{"compound": "Ta3Mn2Ag", "space_group": "P4/mmm", "system": "on the lattice of Hf3Mn2Ag", "method": "PBEsol", "mean nearest-neighbour distance [Å]": 2.732, "mean radius of the first coordination shell around the tantalum site [Å]": 2.793}
{"compound": "SrCaRh2In8", "space_group": "Pmm2, orthorhombic", "method": "PBEsol", "mean density of states in a window of roughly ±0.4 eV centred on EF [states/eV per atom]": 0.283}
{"compound": "Ca4PbSeI2", "space_group": "P2/m, monoclinic", "method": "SevenNet-0 (machine-learned potential)", "remark": "doubtful: it relaxed to a cell whose proportions differ from the given one's by over 8%", "Hill-averaged shear modulus GH [GPa]": 9.74, "E_Hill [GPa]": 26.01, "polycrystalline Poisson's ratio ν (Hill average)": 0.335, "polycrystalline longitudinal sound velocity [km/s]": 2.983, "speed of sound (shear waves, polycrystal) [km/s]": 1.486, "Debye temperature from elastic constants [K]": 154.9}
{"compound": "BaSr3Pt4Te4", "space_group": "C2/m, monoclinic", "system": "uniaxial strain ∥ [010]: -0.5%", "method": "HISS", "calculated band gap Eg [eV]": 0.0}